Computed values

At the PBE0-D3(BJ)//ωB97X-D3(BJ) level, the gas-phase dissociative electron attachment e⁻ + dmbd → CH3C(CH2)C(CH)CH3 + H⁻ (parent molecule: 2,3-dimethyl-1,3-butadiene) (remark: not checked against measurements) shows a thermodynamic threshold (T = 0 K) of 4.02 eV.
According to r²SCAN-D4//ωB97X-D3(BJ), the gas-phase dissociative electron attachment e⁻ + 1,3-C4F6 → CF2CFCFCF + F⁻ (parent molecule: hexafluoro-1,3-butadiene) (remark: not checked against measurements) has a thermodynamic threshold (T = 0 K) of 2.08 eV.